Simulation summary

Calculations on SnSi2Ge3 in P3m1 with MACE-MPA-0 (machine-learned potential) yield a bulk modulus of 65 GPa.
With PBE, we obtain for ZrTa2Si6 in C222 a bulk modulus of 166 GPa.
With PBEsol, we obtain for ordered Sr0.5Ca0.5TiO3 in Fm-3m a bulk modulus of 188 GPa.
Calculations on ordered HfGe0.5Si0.5O4 in I-4 with MACE-MPA-0 (machine-learned potential) yield a bulk modulus of 223 GPa.
Calculations on Sc3YAl2N6 in C2 with PBE yield a bulk modulus of 163 GPa.
With PBEsol, we obtain for NaZnAs in P4/nmm a bulk modulus of 42 GPa.
With PET-OMat-S+D3(BJ) (machine-learned potential), we obtain for MoSeTe in P6_3mc a bulk modulus of 57 GPa.
Calculations on SrPbTi2O6 in Fm-3m with RPBE yield a bulk modulus of 159 GPa.
Calculations on CoCu4 in C2/m with MACE-MPA-0 (machine-learned potential) yield a bulk modulus of 140 GPa.
Calculations on ordered LiGaSe0.5S1.5 in Cm with PET-OMAD-S (machine-learned potential) yield a bulk modulus of 41 GPa.
With MACE-MPA-0+D3(BJ) (machine-learned potential), we obtain for Hf3ZrO8 in P1 a bulk modulus of 215 GPa.
Calculations on VWN2 in P-6m2 with MACE-MPA-0 (machine-learned potential) yield a bulk modulus of 357 GPa.
With SevenNet-l3i5+D3(BJ) (machine-learned potential), we obtain for Mg2ZnO3 in P2_1/m a bulk modulus of 161 GPa.
With MACE-MPA-0+D3(BJ) (machine-learned potential), we obtain for ordered In0.2Al0.2Ga0.6N in P2/m a bulk modulus of 218 GPa.
With PET-OMat-S+D3(BJ) (machine-learned potential), we obtain for GaAl2P3 in P3m1 a bulk modulus of 86 GPa.
Calculations on CoNiCu in Imm2 with EAM (force field) yield a bulk modulus of 162 GPa.